Formula	Symmetry	System	Theory	Remark	E_vac − E_CBM [eV]
MgPbO2	P4mm, #99	2D slab, 4-layer stack	r²SCAN+rVV10	doubtful	2.22
SnPt2S3Se3	-	2D slab	DFT-PBE	doubtful	4.48